First-principles data

r²SCAN+rVV10 predicts that a surface Ru atom (bonded to H, 6 Al and 4 Ru; level with the adsorbate-free surface's top heavy atom; one of 2 alike) beside intact adsorbed Al(NMe2)3 on bare RuAl (110) substrate (areal coverage of 1.00 per square nanometer) has a ruthenium–hydrogen bond length of 2.01 Å, a minimum Ru–Al bond length of 2.54 Å, a maximum Ru–Al bond length of 2.60 Å, a shortest Ru–Ru bond length of 2.97 Å and a longest Ru-Ru bond distance of 3.02 Å. r²SCAN+rVV10 predicts that a surface Ru atom (bonded to H, O and 9 Ru; 1.2 Å below the adsorbate-free surface's top heavy atom; one of 2 alike) beside reacted SiH2I2 (split into HISi (on O and Ru), H (on Ru) and I (on Ru)) on Ru(0001), with a quarter layer of O in hcp hollows (2×2) (coverage 0.99 per nm²) (remark: other products may be lower) has a ruthenium–hydrogen bond length of 1.99 Å, a ruthenium–oxygen bond length of 2.01 Å, a shortest Ru–Ru bond length of 2.56 Å and a longest Ru-Ru bond distance of 2.85 Å.